rev-vdW-DF2 gives the transition state for F diffusion into Sc-terminated ScSi(010) (axes c < a < b, the most weakly bound atom of an adsorbed layer of 10.3 F atoms/nm² (6 per cell), with the others left on the surface, between its most stable site up to 2.15 Å deep and that 2.15 to 4.3 Å deep) (remark: a whole plane shifted sideways, so it may depend on the slab's size; the saddle leads to a state with a displaced host atom; the saddle leads to a state with another adatom moved) a wavenumber ν̃ of the lower of two localised F modes across the path in a static lattice of 308 cm-1 and a F vibrational frequency (higher of two transverse modes, frozen lattice) of 380 cm-1.
rev-vdW-DF2 predicts that the transition state for F diffusion into Si-terminated PtSi(011) (axes b < a < c, the most weakly bound atom of an adsorbed layer of 5.1 F atoms/nm² (4 per cell), with the others left on the surface, between its most stable site up to 2.37 Å deep and that 2.37 to 4.73 Å deep) has a wavenumber ν̃ of the lower of two localised F modes across the path in a static lattice of 241 cm-1 and a F vibrational frequency (higher of two transverse modes, frozen lattice) of 548 cm-1.